DFT results

| Compound | Space group | System | Theory | Result |
|---|---|---|---|---|
| Ti4CN3 | R-3m | +1.5% biaxial strain in the (0001) plane | PBEsol | mean atomic volume 9.6 Å^3/atom |
| SnGeSb4Te8 | - | sheet, -1.6% uniaxial strain in its plane, at right angles to a shortest lattice vector | PBE+D3(BJ) | theoretical direct band gap 0.363 eV |
| GaSi3 | Fm-3m | - | LDA | theoretical E_gap 0.00 eV |
| cubic perovskite KMnF3 | - | spins ferromagnetic | r2SCAN | magnetization M 1.00 μB/atom |